Task: estimate the vdW-DF3-opt1 result for Sc4Se3STe2 [C2].
Answer: electron effective mass 0.45 m_e